Simulation summary

Formula  Space group  Case  Theory  Result
ZrNbW4  F-43m  Ta substituting for Zr, 1 in 4  rev-vdW-DF2  density of states within about 0.4 eV of the Fermi energy 0.726 states/eV per atom
Li2O (lithium oxide)  Pnma  (010) face, 4.6 Å thick film  optB88-vdW  surface energy 1.0 J m-2
BrCl3Nb  C2/m  neutral native Br interstitial (Br_i), supercell of 30 atoms  LDA  net spin magnetization integrated over the cell 1 μB; maximum site-projected spin moment 0.335 μB
Zr5CuSb3  P63/mcm  neutral Cu vacancy, 36-atom cell  PBEsol  density of states within about 0.4 eV of the Fermi energy 0.641 states/eV per atom